First-principles data

| Crystal | Symmetry | System | Method | Calculated smallest direct gap [eV] |
|---|---|---|---|---|
| MgSn2Sb2 | Cmc21 | (110) surface, 9.1 Å film | r²SCAN | 0.297 |
| (11$\bar{2}$0) Zn$_2$Cd$_2$KAs$_3$ surface | No. 166 | 6.3 Å thick layer | HSE12 | 1.355 |